Computed values

Mn2Fe4CdPb [R-3m], on the lattice of Mn2Fe4CdGe by DFT-PBEsol -> density of electronic states g(E) within roughly 0.2 eV on either side of the Fermi level 1.329 states/eV per atom, spin polarisation near the Fermi level -25.36 %, largest local magnetic moment (spin contribution) 2.243 Bohr magnetons